Computed values

W3Mn (space group Cmmm) / DFT-LDA / density of electronic states g(E) within roughly 0.2 eV on either side of the Fermi level: 0.746 states/eV per atom / average band velocity magnitude at E$_{F}$: 4.295 10⁵ m/s / spin polarisation in the vicinity of the Fermi level: 34.82 % / maximum spin magnetic moment on a single atom: 1.611 μB
Ir$_{2}$TaHf (space group Pm) / HSE06 hybrid DFT / calculated band-gap energy: 0.00 eV
Ni$_{3}$Ba (space group R-3m), uniaxially strained by +2% along [0001], zero transverse strain / HSE06 hybrid DFT / density of electronic states g(E) within roughly 0.2 eV on either side of the Fermi level: 0.563 states/eV per atom / average band velocity magnitude at E$_{F}$: 4.664 10⁵ m/s / energy difference ΔE with respect to the unstrained lattice: 2.882 meV per atom / uniaxial stress (+ tensile, − compressive): 2.468 GPa
AlW (space group Fd-3m) / r2SCAN meta-GGA (remark: without LO-TO splitting) / ω$_{max}$(Γ): 359 1/cm
Al$_{4}$PdLaGe$_{2}$ (space group R-3m) / r2SCAN meta-GGA (remark: without LO-TO splitting) / ω$_{max}$(Γ): 299 1/cm
LiCuPt$_{2}$ (space group Fm-3m) / PET-MAD-S 1.6 (machine-learned potential) / softest optical mode frequency at q = 0 (negative if unstable): 110.8 1/cm
VPd2 (space group Immm), -0.8% uniaxial strain along [001] / PET-MAD-S 1.6 (machine-learned potential) (remark: without LO-TO splitting) / ω$_{max}$(Γ): 231 1/cm
CdTa$_{3}$ (space group Cmmm) / MS-B86bl / density of electronic states g(E) within roughly 0.2 eV on either side of the Fermi level: 0.921 states/eV per atom / average band velocity magnitude at E$_{F}$: 3.945 10⁵ m/s
Ga$_{2}$V$_{2}$Y (space group I4/mmm), at 20 GPa / AM05 / atomic volume: 14.9 Å³ per atom
Zn$_{5}$Ag (space group P-62m) / BEEF-vdW / atomic volume: 15.8 Å³ per atom
Ta$_{2}$Cr$_{2}$C$_{3}$ (space group C2/m), +3% (010) biaxial strain / r²SCAN+rVV10 / calculated band-gap energy: 0.00 eV
Al$_{5}$InAsSb$_{5}$ (space group P3m1), at 3 GPa / HSE06 hybrid DFT (remark: without LO-TO splitting) / ω$_{max}$(Γ): 382 1/cm
Zn$_{2}$In (space group R-3m) / r2SCAN meta-GGA / (ρλ)_ab: 8.854 10⁻¹⁶ Ω m² / ρ$_{0λ}$ along c: 11.04 10⁻¹⁶ Ω m²
CuRhMo$_{3}$Ti$_{3}$ (space group R3) / HSE06 hybrid DFT / density of electronic states g(E) within roughly 0.2 eV on either side of the Fermi level: 0.550 states/eV per atom
Pd$_{2}$Au$_{3}$ (space group Immm) / PBEsol+DMFT / long-time d-shell moment in the paramagnet (maximum over sites): 0.018 μB / max. d-shell μ$_{inst}$: 0.630 μB / mass enhancement factor: 1.031
HfPbK$_{2}$Te$_{4}$ (space group P2/m) / DFT (PBEsol) / softest optical mode frequency at q = 0 (negative if unstable): 34.79 1/cm